Calculated properties

| compound | symmetry | method | result |
|---|---|---|---|
| monoclinic PdCa₄Ge | C2/c, No. 15 | r2SCAN meta-GGA | mean Bader basin volume V_Bader of Ca 18.6 Å^3; mean Bader basin volume V_Bader of Pd 47.5 Å^3; mean Bader basin volume V_Bader of Ge 54.3 Å^3 |
| monoclinic ScAcRb₂S₄ | P2/m, No. 10 | r2SCAN+rVV10 | electron occupation of the 3p subshell per sulfur atom 4.9; occupied S 3p band center relative to the valence band maximum -1.35 eV |
| tetragonal Sn₂InI₅ | I4/mcm, No. 140 | r2SCAN+rVV10 | energy above the hull (EAH) 12 meV per atom; cohesive energy 2.62 eV/atom; D_calc 5.60 g cm⁻³; formation energy with SOC -0.492 eV/atom |
| orthorhombic PtCaP₂O₇ | Imma, No. 74 | HSE06 hybrid DFT | calculated minimum direct band gap 2.02 eV; calculated band gap in the presence of spin-orbit coupling 2.04 eV; calculated lowest direct bandgap including spin-orbit interaction 2.05 eV |